First-principles data

Sc3In3UTe8 (R-3m) | r2SCAN+rVV10 | E_form: -1.0 eV atom⁻¹
PtLa4TeSe2 (P2/m) | r2SCAN+rVV10 | E_form: -1.9 eV atom⁻¹
Ni2Ge (Pmmn) | r²SCAN | E_form: -0.2 eV atom⁻¹; vs experimental value: Ni2Ge (Pnma): formation enthalpy -26.3 kcal/mol, or -0.38 eV/atom (298 K)
GaAu8Mg2 (Immm) | r²SCAN | E_form: -0.3 eV atom⁻¹
MnCuF6 (P-1) | r2SCAN+U | E_form: -2.3 eV atom⁻¹
Zn17Mg2 (R-3m) | r²SCAN | E_form: 0.0 eV atom⁻¹
C22H14BrN3 (Cc) | r2SCAN+rVV10 | E_form: 0.1 eV atom⁻¹
Pt2IrRh (Pmm2) | r²SCAN | E_form: 0.0 eV atom⁻¹
RhCrAs2 (Pmc21) | r²SCAN | E_form: -0.4 eV atom⁻¹
SrCa2Ni (C2/m) | r²SCAN | E_form: 0.0 eV atom⁻¹
Sr6RhPt2 (P-31m) | r²SCAN | E_form: -0.5 eV atom⁻¹
Ba2CaPtO6 (Fm-3m) | r²SCAN | E_form: -2.2 eV atom⁻¹
In2Sr3Si2 (Immm) | r²SCAN | E_form: -0.5 eV atom⁻¹
C14H13N4O6V (P-1) | r2SCAN+rVV10 | E_form: -0.3 eV atom⁻¹
AuNi3N (Pm-3m) | r²SCAN | E_form: 0.0 eV atom⁻¹
NaCsGe2Br6 (C2/c) | r2SCAN+rVV10 | E_form: -1.1 eV atom⁻¹
NpMgCsF6 (Imma) | r2SCAN+U | E_form: -3.8 eV atom⁻¹
Y4PtGa3 (Imm2) | r²SCAN | E_form: -0.9 eV atom⁻¹
ordered TaTe1.5Se0.5 (P-6m2) | r2SCAN+rVV10 | E_form: -0.5 eV atom⁻¹
Au2PtCa8 (C2/m) | r²SCAN | E_form: -0.5 eV atom⁻¹
GaFeDy3S7 (P63) | r²SCAN | E_form: -1.8 eV atom⁻¹
Rb2NaCeCl6 (Fm-3m) | r2SCAN+U | E_form: -2.4 eV atom⁻¹
RhLi2NaH6 (P-3m1) | r²SCAN | E_form: -0.4 eV atom⁻¹
Cr2GaTl3Te6 (C2/m) | r2SCAN+rVV10 | E_form: -0.4 eV atom⁻¹